Simulation summary

When Al3P2As (P3m1) (+1.5% uniaxial strain along [0001]) is calculated with DFT-LDA, the lowest optical phonon at the zone centre (negative if imaginary) is 79.55 cm⁻¹.
When S8 Si1 Sn3 (Immm) is calculated with MACE-MPA-0 (machine-learned potential), the lowest optical phonon at the zone centre (negative if imaginary) is -238.7 cm⁻¹.
When As2 Ga2 In1 Sb1 (I-4m2) is calculated with GGA-PBEsol, the lowest optical phonon at the zone centre (negative if imaginary) is 52.31 cm⁻¹.
When α-quartz SiO2 (P3121) (+1% biaxial strain in the (0001) plane) is calculated with non-SCC DFTB (tight binding), the lowest optical phonon at the zone centre (negative if imaginary) is 104.4 cm⁻¹.